At the r²SCAN level, Y4AsPSe2 (space group P2/m) shows a resistivity rise at 300 K of 0.37 % per K, a resistivity at 77 K of 2.9 μΩ cm, a resistivity of 8nm wire along best of three axes at 300 K of 40 μΩ cm, a current weighted mean free path at 300 K of 9.5 nm, a Drude lifetime at 300 K of 12 fs and an electronic thermal conductivity by Wiedemann Franz at 300 K of 37 W/(m K).